Computed values

## SrNb2Se6 (No. 12)
PBEsol results
hole mass (harmonic mean over directions): 0.289 m_e
shear modulus (Hill average): 11.01 GPa
Young's modulus (Hill average): 29.57 GPa
Poisson's ratio (Hill average): 0.343
longitudinal speed of sound in a polycrystal: 3.082 km/s

## Al2Sn4O11 (P-1)
HSE06+D3(BJ) results
remark: doubtful
hole mass (harmonic mean over directions): 3.511 m_e